Within PET-OMat-S (machine-learned potential), RuIrNi3Al5 (P4mm) is found to have a compression modulus of 178 GPa.